First-principles data

DFT-r2SCAN predicts that an O atom (bonded to 2 In and 1 Ga at 1.92 to 2.14 Å) in InGaZnO₄ in a low-density amorphous state at 5.53 g/cm³ (pristine, quenched model 4) (remark: such values missed their lab check; a learned potential made the glass) has a ¹⁷O quadrupolar coupling constant C_Q of 4.77 MHz and an electric-field-gradient (EFG) asymmetry η of 0.46.